| Compound | Symmetry | System | Functional | Calculated E_g [eV] | measured |
|---|---|---|---|---|---|
| C4H10Cl2N10Zn | C2/c, #15 | (001)-plane biaxial strain: +3.6% | r2SCAN+rVV10 | 4.66 | - |
| CoGe2 | Cmce, #64 | +4.5% biaxial strain parallel to (100), zero out-of-plane strain | r²SCAN | 0.00 | unstrained CoGe2 (phase not stated): band gap = 0 eV (metallic, no gap) |
| Zn2Be2NaP3 | C2/m, #12 | R-3m ordered phase, 67% dissimilar pairs | LDA | 0.20 | - |
| In2Al4P3Bi3 | P3m1 | on the lattice of In2Al4P3Sb3 | HSE06 | 0.00 | - |
| Sn2Cu3Ag3 | R3m, #160 | at 6 GPa | LDA | 0.00 | - |
| V2Cu6S4TeSe3 | Cm, #8 | - | GGA-PBEsol | 0.74 | - |
| IrCo7Ti8 | I4/mmm, #139 | at 8 GPa | HSE06 | 0.00 | - |
| Ga2In3P5 | P4/mmm, #123 | - | HSE06 | 0.00 | - |
| Bi8O8Te3S | P4/mmm, #123 | under +4.5% shear between [110] and [001] | HSE06 | 0.30 | - |
| AlIrTiCa | P4/nmm, #129 | - | r²SCAN | 0.00 | - |
| Mg3Pb3SSe5 | P3m1, #156 | under +1.5% shear between [0001] and [1-100] | PBEsol+D3 | 0.57 | - |
| AuHf3 | P4/mmm, #123 | - | GGA-PBEsol | 0.00 | - |
| CoTa3 | Cmmm, #65 | at 8 GPa | LDA | 0.00 | - |
| C7H5NO5 | P-1, #2 | (001)-plane biaxial strain: -1.5% | HSE06+D3 | 3.55 | - |
| Ag2AuCu5 | Immm | - | r²SCAN | 0.00 | - |
| In5CuNi2 | Imm2, #44 | at 8 GPa | HSE06 | 0.00 | - |